- Pt2Ni2SiGe3 [Pm], neutral Pt vacancy (next to 4 Ge, 4 Ni and 2 Si), 32-atom cell, from the pure elements: r²SCAN+rVV10 (remark: doubtful: it includes the strain energy of another functional's geometry) defect formation energy 1.9 eV
- Cs4SnPbCl12 [P4/mmm]: PBE+D3(BJ) (remark: doubtful: it includes the strain energy of another functional's geometry) ΔEf -1.6 eV/atom
- ZrTiN2 [C2/m]: DFT-PBEsol lattice parameter a 16.16 angstrom, b 3.109 angstrom, c 5.390 angstrom
- La2Zr2O7 [Fd-3m]: DFT-PBEsol ρ 6.139 g/cm³, mean nearest-neighbour distance 2.159 angstrom, lattice parameter a 10.74 angstrom, average distance d_avg from La to the 8 nearest atoms 2.540 angstrom; vs observed: density = 5940 kg/m³, a = 10.793 Å (298 K)
- (10-10)-oriented hexagonal close-packed Al surface, slab thickness = 12.3 Å: DFT-PBEsol electronic DOS in a window of about ±0.2 eV centered on the Fermi energy 0.432 states/eV per atom
- (100)-oriented LaSiGeTaO8 surface [I-4m2], slab thickness = 10.4 Å: DFT-r2SCAN computed minimum direct energy gap 3.107 eV
- (100)-oriented ZrO2 surface [P42/nmc], slab thickness = 9.0 Å: DFT-r2SCAN (remark: doubtful: it includes the strain energy of another functional's geometry) specific surface energy 1.6 J m-2; vs observed: ZrO2 (tetragonal, P42/nmc): mean surface energy = 0.9 J/m² (powder, nanostructure, surface enthalpy, nanocrystalline, area from XRD crystallite size, oxide melt solution calorimetry)
- (11-20)-oriented LiAgCl2 surface [R3m], slab thickness = 8.0 Å: DFT-PBEsol computed minimum direct energy gap 2.790 eV
- AlN, neutral aluminum-site vacancy (VAl), 36-atom simulation cell: DFT (LDA) net μ_spin per cell 3 μB, maximum atom-resolved spin moment 0.401 μB
- Li2TaNbO6 [R3], neutral lithium-site vacancy (VLi) (site 1 of 2), 40-atom cell, μi = μi(pure element): DFT-PBE defect formation energy 5.0 eV
- (11-20)-oriented Al2AsBi surface [P3m1], slab thickness = 8.6 Å: AM05 computed energy band gap 1.1 eV
- Ge: SevenNet-l3i5 (machine-learned potential) longitudinal wave velocity of the polycrystalline aggregate 4.352 km/s, transverse sound velocity vt of the polycrystalline aggregate 2.296 km/s, Debye characteristic temperature from elastic data 265.9 K; vs observed: longitudinal speed of sound = 5400 m/s, transverse speed of sound = 3.2 km/s (cubic), Debye temperature = 374 K (pure)
- MgSn3O4 [Pmm2]: rev-vdW-DF2 hole effective mass (harmonic mean over directions) 0.734 m_0
- MgSiO3 [C2/m]: MACE-MPA-0 (machine-learned potential) B0 124 GPa; vs observed: MgSiO3 (pyroxene): bulk modulus = 107 GPa
- (110)-oriented zinc-blende GaN surface [F-43m], slab thickness = 11.1 Å: PBEsol+D3 CBM depth below vacuum 4.1 eV; vs observed: GaN (P63mc): electron affinity = 4.06 eV (approximate)
- Na2Re2AsP [P4mm], biaxially strained by +3% in the (001) plane: DFT-PBE electronic DOS in a window of about ±0.4 eV centered on the Fermi energy 0.577 states/eV per atom
- (001)-oriented cubic NbC surface, slab thickness = 4.5 Å: DFT-PBEsol workfunction 3.5 eV; vs observed: NbC (Fm-3m): work function = 4.02 eV (298 K)
- (100)-oriented WGeSi surface [Cmmm], slab thickness = 9.3 Å: vdW-DF2 electronic DOS in a window of about ±0.2 eV centered on the Fermi energy 0.548 states/eV per atom
- KMgAs [Pmmn], bismuth-on-magnesium substitution (BiMg), ε_biaxial = -3%, strain plane (100) in the ordered-cell basis, doping level 1/8: DFT-PBE energy of substitution 2.9 eV
- CsK3I2Br2 [I4/mmm]: vdW-DF single-crystal elastic constant C44 4.60 GPa, highest Γ-point phonon frequency of the simulation cell 132.2 1/cm, Poisson's ratio (Hill) 0.294, longitudinal wave velocity of the polycrystalline aggregate 2.956 km/s, transverse sound velocity vt of the polycrystalline aggregate 1.596 km/s, Debye characteristic temperature from elastic data 148.5 K
- rock-salt RbBr [Fm-3m], (110) surface, 14.5 Å film: DFT-PBEsol ionization potential 5.5 eV
- K2RhF6 [P-3m1]: SevenNet-l3i5 (machine-learned potential) ΔEf -2.3 eV/atom
- (100)-oriented LaNi2Ge2 surface [I4/mmm], slab thickness = 8.3 Å: DFT-PBE (remark: doubtful: it includes the strain energy of another functional's geometry) specific surface energy 1.2 J m-2
- BaSrZr2O6 [Imm2], chlorine-on-oxygen substitution (ClO) (site 2 of 3), 16.7% Cl substitution: DFT-PBEsol lattice parameter a 5.874 angstrom, b 9.083 angstrom, c 5.883 angstrom, avg. dopant–NN distance (2 neighbors) 2.607 angstrom, relative change in mean atomic volume 10.65 %